When an ordered monolayer of the alkyne C20H38 (R-C≡CH → RCC* + ½ H2, R = octadecyl) on bare Cu(111) (4.55 molecules per nm², 1 per cell) is calculated with optB88-vdW on rev-vdW-DF2 geometries (remark: this kind of calculation missed its lab check; such changes were mostly too negative; noisy by about 0.05 eV), the change in work function on coating is -1.81 eV.